DFT results

Compound	Space group	Case	Theory	Remark	Result	measured
theta-Al₂O₃	-	substitutional Ge impurity at the O site (site 2 of 3), 1 in every 36 substituted	r2SCAN+D3(BJ)-ATM	-	M_tot per cell 2 Bohr magnetons; largest local magnetic moment (spin contribution) 0.544 Bohr magnetons	-
PbZr₂C MAX phase(11-20) surface	-	6.7 Å thick	r2SCAN	-	mean nearest-neighbour distance 2.417 angstrom; vertical distance between the film's topmost and bottommost nuclei 5.027 angstrom; minimum interatomic distance 2.155 angstrom	-
rhombohedral ZnMgSeTe	R3m	-	PBEsol0	-	calculated largest spacing between adjacent energy levels near the Fermi level 2.113 eV; calculated energy gap between occupied and unoccupied states 2.113 eV	-
tetragonal Sn₃ZnIr₄Sr₂	P-4m2	neutral Ir-on-Sn antisite defect (4-fold site), supercell of 30 atoms	r2SCAN	-	DOS near E_F (about ±0.4 eV) 0.454 states/eV per atom	-
tetragonal Ni₄PtFeMn₄(110) surface	P4mm	8.2 Å thick	HSE06	-	calculated E_gap 0.00 eV	-
tetragonal Bi₂NiO₆(001) surface	P4₂/mnm	19.5 Å thick	HSE06	doubtful: it includes the strain energy of another functional's geometry	specific surface energy 1.54 J/m2	-
monoclinic Al₂Ga₆NP₇	Pm	neutral Ga vacancy (site 6 of 6), supercell of 32 atoms	HSE06	-	calculated largest spacing between adjacent energy levels near the Fermi level 1.217 eV; calculated energy gap between occupied and unoccupied states 0.000 eV	-
barite-type SrSO₄(001) surface	-	10.3 Å thick	HSE06	-	calculated E_gap 6.81 eV	-
orthorhombic Sn₂Cs₂Cl₅I	Amm2	substitutional Se impurity at the Cl site (site 1 of 3), 1 in every 20 substituted	r2SCAN	-	calculated energy gap between occupied and unoccupied states 0.000 eV	-
hexagonal Rh₃V(0001) surface	P6₃/mmc	12.8 Å thick	vdW-DF-cx	-	electron work function 5.22 eV	-
Ti2ZnO	Cmcm	(001) surface, 8.2 Å film	r2SCAN	-	calculated E_gap 0.00 eV	-
tetragonal ZnAgAuPt(110) surface	P4mm	8.1 Å thick	r2SCAN	-	mean nearest-neighbour distance 2.646 angstrom; vertical distance between the film's topmost and bottommost nuclei 6.580 angstrom; minimum interatomic distance 2.520 angstrom	-
tetragonal BiAu₂BaSb(100) surface	P4/nmm	9.9 Å thick	r2SCAN+rVV10	doubtful: it includes the strain energy of another functional's geometry	specific surface energy 0.68 J/m2	-
trigonal GaIn₄ScN₆	P3	-	HSE06	-	lattice constant a 6.021 angstrom; unit-cell parameter c 5.549 angstrom	-
Ni₄Pd	-	(100)-cut slab, ~7 Å thick ({211} of the parent cubic lattice), outermost Ni replaced by Fe	PBEsol	-	calculated E_gap 0.00 eV	-
Ti5C4N	Immm	-	SCAN+rVV10	-	DOS near E_F (about ±0.4 eV) 0.187 states/eV per atom	-
orthorhombic PbBa₃O₄	Amm2	-	vdW-DF-C09	-	CBM effective mass 0.83 m_0	-
orthorhombic IrMoSi	Pnma	neutral Si vacancy, relative to the pure elements, supercell of 24 atoms	r2SCAN	-	formation energy 3.08 eV	-
monoclinic Hg₃Cd₅Te₈	Cm	-	HISS	-	calculated largest spacing between adjacent energy levels near the Fermi level 1.038 eV; calculated energy gap between occupied and unoccupied states 1.038 eV	-
rhombohedral Sn₆AuCo	R-3	substitutional Pt impurity at the Au site, 1 in every 4 substituted	LDA	doubtful: it includes the strain energy of another functional's geometry	substitutional energy -0.38 eV	-
tetragonal GaInPd₂Ca(100) surface	P4/nmm	6.5 Å thick	HSE06	-	DOS near E_F (about ±0.2 eV) 0.316 states/eV per atom	-
cubic InSc₇	Fm-3m	-	HSE06	doubtful: the average over energy may be far from the value at the Fermi level itself, and can even change the other way	DOS near E_F (about ±0.4 eV) 0.953 states/eV per atom	-
CsGdTe4	P4/nbm	(100) surface, 10.2 Å film	HSE06	-	calculated E_gap 1.45 eV	-
orthorhombic NiSiSe	Pca2₁	-	r2SCAN	-	mean atomic volume 15.4 A^3/atom	-
tetragonal Pt₂Ta(001) surface	I4/mmm	12.6 Å thick	HSEsol	-	DOS near E_F (about ±0.2 eV) 0.403 states/eV per atom	-
orthorhombic Ga₃N₂P(110) surface	Cmc2₁	10.2 Å thick	PBEsol+D3	-	calculated E_gap 1.67 eV	-
orthorhombic Ir₅NbTa₃	Imm2	-	HSE06	-	mean atomic volume 15.7 A^3/atom	-
CaZn11	I41/amd	-	PET-OMat-S (machine-learned potential)	-	heat of formation -0.17 eV/atom	-
hcp Sn(10-10) surface	-	11.7 Å thick	HSE06	doubtful	electron work function 4.23 eV	Sn (I41/amd): work function = 4.38 eV (average of many determinations)
orthorhombic Cu₃Pd₄Pt	Pmma	neutral Cu-on-Pt antisite defect, relative to the pure elements, supercell of 32 atoms	PET-MAD-S 1.6 (machine-learned potential)	-	formation energy -0.02 eV	-
monoclinic LaAs₂(001) surface	P2₁/c	15.2 Å thick	HSE06	-	ionisation energy 3.77 eV	-
orthorhombic Tl₄CsI₅(010) surface	Immm	10.6 Å thick	HSE06	-	calculated E_gap 3.41 eV	-